{"formula": "cubic CoGaRuV", "sg": "F-43m", "case": "titanium substitutional on vanadium (Ti(V)), 1 in every 8 substituted", "xc": "r²SCAN", "near-Fermi-level density of states (DOS, window half-width ≈ 0.4 eV) [states/eV per atom]": 0.513, "near-EF spin polarization [%]": 80.33, "total spin magnetic moment of the cell [Bohr magnetons]": 7.051, "largest local spin magnetic moment μ_spin [Bohr magnetons]": 1.189}
{"formula": "RuCuZn2", "sg": "Fm-3m", "case": "(110) surface, 4.2 Å film", "xc": "r²SCAN", "E_surf [J m-2]": 1.52}
{"formula": "orthorhombic AgLaZn2", "sg": "Pnma", "case": "(001) face, 15.3 Å thick film", "xc": "BLYP", "near-Fermi-level density of states (DOS, window half-width ≈ 0.2 eV) [states/eV per atom]": 0.759}
{"formula": "CaAu2GaAl", "sg": "P4/nmm", "xc": "PBEsol", "near-Fermi-level density of states (DOS, window half-width ≈ 0.4 eV) [states/eV per atom]": 0.415}